Calculated properties

formula & case & theory & remark & lowest segregation energy, referenced to an interstitial site in bulk Ru (negative values favour segregation) [eV] \\
\hline
carbon impurity at the CSL Σ7 (21-30)[0001] symmetric tilt boundary in close-packed hexagonal ruthenium & solute concentration at the boundary of 1 atom/0.61 nm² & r2SCAN & this method missed its lab check & -1.30 \\